Calculated properties

crystal; symmetry; case; functional; remark; result
thermal ALD of W on W(110) from WH2Cp2, then O2, then H2; -; doses: 10 Pa for 2 s then 100 Pa for 10 s then 100 Pa for 10 s, with 5 s purges; a mean-field microkinetic model on r2SCAN+rVV10//rev-vdW-DF2 (worse than guessing on published processes); "this model missed its lab check; the precursor already loosens a ligand as it lands; the model has no sink for the precursor's carbon, so any that stays limits growth; saturation is unsure, as dense layers rebuild the surface; no growth of W, with solid W17O47 favoured; that may be false, as this functional puts deposition too far uphill"; "net W gain per ALD cycle at a substrate temperature of 100 °C 0.00 atoms/nm²; net W gain per ALD cycle at a substrate temperature of 200 °C 0.00 atoms/nm²"
t-HfO₂ (101) slab in vacuum (P42/nmc, 5 cation layers); -; indexed to lattice parameters 3.6, 3.6 and 5.2 Å, peroxo groups on both faces, from 4 added O per 45 Å² cell on each; r2SCAN+rVV10; "not checked against measurements; it may have no barrier to the lower form; only metastable"; "tensile (+) or compressive (−) surface stress along the cell's 7.13 Å axis 1.75 N/m; surface stress perpendicular to the 7.13 Å cell edge (tensile positive) 0.53 N/m; magnitude of the surface shear stress along the 7.13 Å cell edge 0.02 N/m"
HZO; Pc; pair made of tantalum on the hafnium site and aluminum on the hafnium site (TaHf–AlHf), polar orthorhombic phase, Hf and Zr in alternate (001) planes, charge +1, spin 1/2, about C1 symmetry, nucleus: Al with 6 O at 1.91 to 1.98 Å, part of the defect, 1.95 Å from the atom with the most spin; PBEsol on HSE06 geometries; -; "aluminum-27 nuclear quadrupole coupling eQV_zz/h 3.22 MHz; atomic spin population (Voronoi partitioning) -0.007 electrons"
the gas-phase addition RuO4 + H2S → RuO3(OH)(SH); -; -; ωB97X-D3(BJ); "a species has a lower, rearranged form; a ground state's spin is unsure"; "reaction entropy change ΔS at 298 K and a pressure of 1 bar -130.9 J/(mol K); ΔZPE of reaction 14.8 kJ mol⁻¹"
β-ZrF₄(100) + 1 ZrF₄ unit; -; reaction Zr(HCOO)3* + F* + HCOOH(g) → Zr(HCOO)4* + HF(g) at the added Zr atom (originally bonded to 6 F), 1.54 nm² surface cell; ωB97M-V//r2SCAN+rVV10; not checked against measurements; reaction energy for uptake of the ligand 0.10 eV
amorphous In-Ga oxide (In:Ga = 1:1); -; "O atom (of a hydroxyl; neighbours Ga at 1.87 Å (which has 4 O), Ga at 1.94 Å (5 O); H at 0.997 Å; 1.0 Å from the defect) at an O vacancy holding two H (charge +2; as one H on metal and a hydroxyl; the missing O was bonded to 3 Ga; nearest metals Ga at 1.9 Å, Ga at 2.0 Å, Ga at 2.4 Å, In at 3.3 Å and Ga at 3.3 Å)"; LAK on r2SCAN geometries; "such values missed their lab check; a learned potential made the glass; the sign means little, as η is near 1"; "¹⁷O quadrupole coupling constant (C_Q) 6.22 MHz; quadrupolar asymmetry 0.98"
m-zirconia; -; pair made of yttrium on the zirconium site and silicon on the zirconium site (YZr–SiZr), charge -1, C1 symmetry, local vibrational mode: the 3rd highest of 3, mainly a stretch of O-Si; DFT-r2SCAN; may lie within the host's longitudinal optical band; "normalized kinetic energy distribution (KED) weight in the mode for a neighboring O atom 1.66 Å away from the defect's Si 0.61; kinetic energy distribution (KED) fraction for the Si atom in the defect 0.21; normalized kinetic energy distribution (KED) weight in the mode for a neighboring O atom 1.69 Å away from the defect's Si 0.07; normalized kinetic energy distribution (KED) weight in the mode for a neighboring O atom 1.64 Å away from the defect's Si 0.06"
Al₃InAs₄; P4̄3m; tellurium on the arsenic site (TeAs), ordered alloy, under the most favorable growth conditions for the defect, Δμ_Te = -0.38 eV and Δμ_As = -0.2 eV relative to the elemental phases; r2SCAN with HSE06 band edges + a hydrogenic model with r2SCAN's band mass; not checked against measurements; formation energy (charge 0, Fermi level at VBM) 1.65 eV
fluorinated α-Al2O3(0001), with 10.2 F per nm²; -; ligand transfer F* + AlCl2(CH3) → Cl* + AlFCl(CH3), which hands Cl to a top Al atom (originally bonded to 2 O and 2 F), 1.37 nm² cell; r2SCAN+rVV10; "this method missed its lab check on barriers; a higher saddle may lie on the way; a lower path may exist; a more strongly bound state lies off this path; the starting site has a lower form"; highest overall barrier between any state and a later state, with the desorption step counted 1.64 eV
alpha-quartz silica; P3₂21; pair made of an interstitial sodium atom and gallium on the silicon site (Naᵢ–Ga(Si)), charge +1, spin 1/2, about C1 symmetry, nucleus: O with 2 Si at 1.60 to 1.63 Å, 2.54 Å from the atom with the most spin; DFT-HSE06; HSE06, which gave the structure, may spread the hole too far; p-orbital spin population in the atom's PAW sphere 0.061 electrons
elementary step Hf(NH₂)Cl* + H* → Hf(NH₂)* + HCl* on Hf/N-terminated HfN(100); -; -; harmonic transition-state theory on RPBE//rev-vdW-DF2; "the saddle is only one stage's, and another may be higher; freeing the products takes more than this barrier; DFT didn't follow the whole path; a reactant or product has no intact minimum"; "log10 k_fwd (s⁻¹ per site, unit coverages) at 200 °C -23.9; log10 k_fwd (s⁻¹ per site, unit coverages) at 300 °C -17.3; log10 k_fwd (s⁻¹ per site, unit coverages) at 400 °C -12.6"
a-Ga-Zn-O (cation ratio Ga:Zn = 1:1); -; Ga atom (bonded to 4 O at 1.81 to 1.85 Å), non-defective cell, melt-quench realization 7; HSE06 on r2SCAN geometries; "such values missed their lab check; a learned potential made the glass"; C_Q(⁷¹Ga) -12.2 MHz
the reaction AlCl3* → AlCl2* + Cl* on Al-terminated Al3Ta(110) precovered with 7.2 Br per nm²; -; 1.4 nm² cell; harmonic transition-state theory on RPBE//rev-vdW-DF2; "the surface itself rearranges; the layer has a lower arrangement that the search missed; may include a further rebuilding of the surface; may be too fast, as any rise to the separated fragments isn't counted; the reactant is unbound in this method, so this means little"; "log10 of the forward rate constant in s⁻¹ at 200 °C 4.0; log10 of the forward rate constant in s⁻¹ at 300 °C 5.4; log10 of the forward rate constant in s⁻¹ at 400 °C 6.4"
AlN(0001), with OH on three in four of the top Al atoms and H2O on the rest; -; "band of the bend of OH bonded to Al (mixed with the torsion of OH2 bonded to Al; Al-O stretch of OH bonded to Al; the lower in wavenumber of 2 such; 5 modes per cell), 1.0 nm² cell"; rev-vdW-DF2; "not checked against measurements; the slab has an unscreened polarization field"; integrated IR absorption intensity per cell, polarised along the surface normal 240 km/mol
the reaction SiH2Cl2* → SiH2Cl* + Cl* on Si-terminated NiSi2(111) precovered with 7.8 CO per nm²; -; 1.15 nm² cell; RPBE//rev-vdW-DF2; "the layer has a lower arrangement that the search missed; counts from the reactant's rearranged layer; the top may be too high, as its layer is in a higher form than the reactant's; the layer is metastable"; "apparent activation energy relative to the gas-phase reactant 1.04 eV; transition-state energy relative to that on the clean surface, both referenced to the gas phase 0.00 eV"
hydroxylated wurtzite ZnO(0001) (5.6 bridging OH/nm²); -; "surface Zn atom (bonded to 3 O, and to O of the adsorbate; 1.3 Å below the adsorbate-free surface's top heavy atom; one of 2 alike) beside the adsorbed product of the step OH* + tBuOH → OtBu* + H2O, areal coverage of 0.92 per square nanometer"; r2SCAN ΔSCF on r2SCAN+rVV10 geometries; "the slab has an unscreened polarization field; the slab's own field lowers the top's lines by roughly 0.2 eV against the substrate's; its calibration, in a metal, may not carry over; the product may have lower forms"; Zn 2p3/2 core-level binding energy (CLBE, from the surface's pre-adsorption vacuum level, aligned to one measured peak) 1024.31 eV